r²SCAN gives Ti2Ir6B (Fm-3m) a lattice constant a of 7.915 Å, a density of 16.88 g/cm³ and a mean distance to the nearest neighbour of 2.216 Å. r²SCAN gives Ta3W2Mo3 (Immm) (+1.6% uniaxial strain along [010]) a lattice constant a of 3.194 Å, a lattice constant b of 4.597 Å, a lattice constant c of 18.07 Å, a density of 15.00 g/cm³, a mean distance to the nearest neighbour of 2.726 Å and a shortest distance from W to its first shell of neighbours of 2.684 Å. r²SCAN gives PtP (R$\bar{3}$m, rhombohedral) (-1.5% biaxial strain in the (0001) plane) a lattice constant a of 3.873 Å, a lattice constant c of 15.08 Å, a density of 11.49 g/cm³, a mean distance to the nearest neighbour of 2.348 Å, a shortest distance from P to its first shell of neighbours of 2.348 Å and a longest distance from P to its first shell of neighbours of 2.571 Å. HSE predicts that Cs3K2AgSb2 (R-3m) (-1.2% biaxial strain in the (10-10) plane) has a lattice constant a of 6.314 Å, a lattice constant c of 29.38 Å, a density of 4.107 g/cm³, a mean distance to the nearest neighbour of 3.332 Å, a shortest distance from Cs to its first shell of neighbours of 3.724 Å and a longest distance from Cs to its first shell of neighbours of 4.471 Å. r2SCAN+D3(BJ) gives CN$_2$OSe$_2$ (P2$_1$2$_1$2$_1$, orthorhombic) (at 2 GPa) a lattice constant a of 4.354 Å, a lattice constant b of 8.253 Å, a lattice constant c of 10.81 Å, a density of 3.659 g/cm³, a mean distance to the nearest neighbour of 1.535 Å and a shortest distance from C to its first shell of neighbours of 1.165 Å. r²SCAN gives CaMgSb (I4/mmm, tetragonal) (-1% uniaxial strain along [001]) a lattice constant a of 4.468 Å, a lattice constant c of 15.98 Å, a density of 3.877 g/cm³, a mean distance to the nearest neighbour of 3.115 Å, a shortest distance from Sb to its first shell of neighbours of 3.072 Å and a longest distance from Sb to its first shell of neighbours of 3.210 Å. r²SCAN predicts that Ni2AgSn6 (C2/m) (+1.5% biaxial strain in the (001) plane) has a lattice constant a of 13.13 Å, a lattice constant b of 4.251 Å, a lattice constant c of 9.128 Å, a density of 7.889 g/cm³, a mean distance to the nearest neighbour of 2.652 Å and a shortest distance from Ni to its first shell of neighbours of 2.584 Å. r²SCAN gives Ag$_2$InSbSe$_4$ (I$\bar{4}$m2, tetragonal) (+0.5% biaxial strain in the (001) plane) a lattice constant a of 5.683 Å, a lattice constant c of 11.50 Å, a density of 6.869 g/cm³, a mean distance to the nearest neighbour of 2.819 Å, a shortest distance from Ag to its first shell of neighbours of 2.842 Å and a longest distance from Ag to its first shell of neighbours of 2.968 Å.